Calculated properties

According to HSE06 hybrid DFT, Ni on the Zr site (NiZr) in monoclinic ZrO2 (P21/c) (charge 0, spin 1, about C1 symmetry, nucleus: O with 1 Ni at 2.10 Å and 3 Zr at 2.10 to 2.22 Å, 2.1 Å from the atom with the most spin) (remark: a lower, rearranged state exists) has a principal ¹⁷O hyperfine value (smallest in size) of -20.4 MHz, a principal ¹⁷O hyperfine value (middle in size) of -20.5 MHz, a principal ¹⁷O hyperfine value (largest in size) of -38.4 MHz and a core-polarization part of the isotropic ¹⁷O hyperfine coupling of 4.38 MHz.
According to HSE06 hybrid DFT, Si on Hf's site next to Zr on Hf's site in HfO2 (Pca21) (charge -1, spin 1/2, about C1 symmetry, nucleus: O with 1 Si at 1.68 Å and 2 Hf at 2.17 to 2.22 Å, 1.68 Å from the atom with the most spin) (remark: the electron may be partly the host's own) has a principal ¹⁷O hyperfine value (smallest in size) of -56.5 MHz, a principal ¹⁷O hyperfine value (middle in size) of -57.4 MHz, a principal ¹⁷O hyperfine value (largest in size) of -88.9 MHz and a core-polarization part of the isotropic ¹⁷O hyperfine coupling of 7.42 MHz.
According to HSE06 hybrid DFT, the N-vacancy pair (NO–VAl) in θ-Al2O3 (C2/m) (charge -2, spin 1, on the Al site with 4 O at a mean 1.77 Å and the O site with 3 Al at a mean 1.83 Å, about Cs symmetry, nucleus: O with 3 Al at 1.76 to 1.85 Å, 2.7 Å from the atom with the most spin, mean of 2 alike) has a principal ¹⁷O hyperfine value (smallest in size) of -3.09 MHz, a principal ¹⁷O hyperfine value (middle in size) of -3.22 MHz, a principal ¹⁷O hyperfine value (largest in size) of -9.61 MHz and a core-polarization part of the isotropic ¹⁷O hyperfine coupling of 1.38 MHz.
At the HSE06 hybrid DFT level, the La-P pair (LaHf–PSi) in HfSiO4 (I41/amd) (charge +1, spin 1/2, about C2v symmetry, nucleus: O with 1 Si at 1.62 Å, 1 Hf at 2.15 Å and 1 La at 2.43 Å, with the most spin, mean of 2 alike) shows a principal ¹⁷O hyperfine value (smallest in size) of 15.1 MHz, a principal ¹⁷O hyperfine value (middle in size) of 15.7 MHz, a principal ¹⁷O hyperfine value (largest in size) of -69.5 MHz and a core-polarization part of the isotropic ¹⁷O hyperfine coupling of 24.1 MHz.
At the HSE06 hybrid DFT level, S on O's site next to a vacancy of Zn in wurtzite ZnO (P63mc) (charge +1, spin 1/2, about C1 symmetry, nucleus: O with 4 Zn at 1.92 to 1.99 Å, 3.15 Å from the atom with the most spin) shows a principal ¹⁷O hyperfine value (smallest in size) of -2.80 MHz, a principal ¹⁷O hyperfine value (middle in size) of -3.00 MHz, a principal ¹⁷O hyperfine value (largest in size) of -13.5 MHz and a core-polarization part of the isotropic ¹⁷O hyperfine coupling of 2.79 MHz.
At the HSE06 hybrid DFT level, Co on Hf's site in HfZrO4 (Pc) (polar orthorhombic phase, Hf and Zr in alternate (001) planes, charge 0, spin 5/2, about C1 symmetry, nucleus: O with 1 Hf at 2.02 Å, 1 Co at 2.09 Å and 1 Zr at 2.12 Å, 2.09 Å from the atom with the most spin) (remark: a lower, rearranged state exists) shows a principal ¹⁷O hyperfine value (smallest in size) of -7.54 MHz, a principal ¹⁷O hyperfine value (middle in size) of -9.65 MHz, a principal ¹⁷O hyperfine value (largest in size) of -19.4 MHz and a core-polarization part of the isotropic ¹⁷O hyperfine coupling of 3.74 MHz.
At the HSE06 hybrid DFT level, Pb on the Ga site (PbGa) in beta-Ga2O3 (C2/m) (charge 0, spin 1/2, on the Ga site with 6 O at a mean 2.00 Å, about Cs symmetry, nucleus: O with 3 Ga at 1.86 to 2.07 Å and 1 Pb at 2.34 Å, 2.34 Å from the atom with the most spin, mean of 2 alike) (remark: this charge is never the stable one) shows a principal ¹⁷O hyperfine value (smallest in size) of -41.2 MHz, a principal ¹⁷O hyperfine value (middle in size) of -41.3 MHz, a principal ¹⁷O hyperfine value (largest in size) of -75.4 MHz and a core-polarization part of the isotropic ¹⁷O hyperfine coupling of 8.87 MHz.
According to HSE06 hybrid DFT, the Ge-Ge pair (GeLa–GeLa) in A-La2O3 (charge -1, spin 1/2, about C1 symmetry, nucleus: O with 4 La at 2.30 to 2.56 Å, part of the defect, 3.38 Å from the atom with the most spin) (remark: this charge is never the stable one) has a principal ¹⁷O hyperfine value (smallest in size) of -0.08 MHz, a principal ¹⁷O hyperfine value (middle in size) of -0.10 MHz, a principal ¹⁷O hyperfine value (largest in size) of -0.74 MHz and a core-polarization part of the isotropic ¹⁷O hyperfine coupling of 0.05 MHz.
According to HSE06 hybrid DFT, S on O's site next to Zr on Si's site in alpha-quartz SiO2 (P3221) (charge +1, spin 1/2, about C1 symmetry, nucleus: O with 2 Si at 1.60 to 1.62 Å, 3.05 Å from the atom with the most spin, the higher in isotropic coupling's size of 2 such) has a principal ¹⁷O hyperfine value (smallest in size) of 1.82 MHz, a principal ¹⁷O hyperfine value (middle in size) of 1.87 MHz, a principal ¹⁷O hyperfine value (largest in size) of -10.5 MHz and a core-polarization part of the isotropic ¹⁷O hyperfine coupling of 3.21 MHz.
According to HSE06 hybrid DFT, the Al-H pair (Al_Si–H_i) in zircon-type ZrSiO4 (charge +1, spin 1/2, about C1 symmetry, nucleus: O with 1 Si at 1.63 Å and 2 Zr at 2.12 to 2.33 Å, 2.85 Å from the atom with the most spin) has a principal ¹⁷O hyperfine value (smallest in size) of 0.26 MHz, a principal ¹⁷O hyperfine value (middle in size) of 0.38 MHz, a principal ¹⁷O hyperfine value (largest in size) of -12.6 MHz and a core-polarization part of the isotropic ¹⁷O hyperfine coupling of 3.34 MHz.
According to HSE06 hybrid DFT, the Mg-vacancy pair (MgTi–VO) in tetragonal SrTiO3 (I4/mcm) (charge +1, spin 1/2, on the O site with 4 Sr and 2 Ti at a mean 2.49 Å, about C1 symmetry, nucleus: O with 2 Ti at 1.95 to 2.23 Å and 3 Sr at 2.63 to 2.89 Å, with the most spin, mean of 2 alike) (remark: this charge is never the stable one; some of the distortion may be the host's own) has a principal ¹⁷O hyperfine value (smallest in size) of 26.8 MHz, a principal ¹⁷O hyperfine value (middle in size) of 28.6 MHz, a principal ¹⁷O hyperfine value (largest in size) of -198 MHz and a core-polarization part of the isotropic ¹⁷O hyperfine coupling of 65.8 MHz.
According to HSE06 hybrid DFT, Cr on Si's site in Si2N2O (Cmc21) (charge 0, spin 1, about C1 symmetry, nucleus: O with 1 Si at 1.63 Å and 1 Cr at 1.73 Å, 1.73 Å from the atom with the most spin) has a principal ¹⁷O hyperfine value (smallest in size) of 0.32 MHz, a principal ¹⁷O hyperfine value (middle in size) of 2.75 MHz, a principal ¹⁷O hyperfine value (largest in size) of 7.98 MHz and a core-polarization part of the isotropic ¹⁷O hyperfine coupling of -0.01 MHz.